crystal & symmetry & system & theory & result \\
\hline
wurtzite ZnO & P6$_3$mc & gold replacing zinc, spin state with total moment 1 μB for defect charge 0 and 0 μB for defect charge -1 & r2SCAN & offset ΔQ of the potential energy curve minima for charge states 0 and -1 3.06 amu^½ Å; maximum atomic displacement between charge states 0 and -1 0.21 Å \\
monoclinic HfO$_2$ & - & silicon replacing hafnium neighboring niobium replacing hafnium, overall spin moment 2 μB when the defect charge is -1, 1 μB when it is -2, metastable arrangement when it is -2 & DD-r2SCAN & offset ΔQ of the potential energy curve minima for charge states -1 and -2 2.54 amu^½ Å; maximum atomic displacement between charge states -1 and -2 0.14 Å \\